{"formula": "TiNi9In2", "sg": "P4/mmm", "xc": "r2SCAN", "average Bader charge of Ti [e]": 1.45, "average Bader charge of Ni [e]": -0.28, "average Bader charge of In [e]": 0.54}
{"formula": "RaPb3Se4", "sg": "Cmmm", "xc": "r2SCAN+rVV10", "average Bader charge of Ra [e]": 1.44, "average Bader charge of Pb [e]": 0.95, "average Bader charge of Se [e]": -1.07}
{"formula": "CsAgIn2Br8", "sg": "P-3", "xc": "r2SCAN+rVV10", "average Bader charge of Cs [e]": 0.87, "average Bader charge of Ag [e]": 0.55, "average Bader charge of In [e]": 1.44, "average Bader charge of Br [e]": -0.54}
{"formula": "K2TiSi6O15", "sg": "P2_1", "xc": "r2SCAN", "average Bader charge of K [e]": 0.90, "average Bader charge of Ti [e]": 2.47, "average Bader charge of Si [e]": 3.34, "average Bader charge of O [e]": -1.62}